Calculated properties

SiO2 on the {0001} faces of 4H-SiC (structural model 4), C atom (bonded to 3 Si at 1.78 to 1.79 Å; 2.1 Å from the defect's centre; 6.0 Å into the 4H-SiC from the interface at the C face (000-1) of 4H-SiC) at a Si vacancy (charge -3; spin moment 1 μB; 3.9 Å into the 4H-SiC from the interface at the C face (000-1) of 4H-SiC) in a stack | HSE (remark: one small model of the interface) | ground-state IAO charge of C: -1.19 e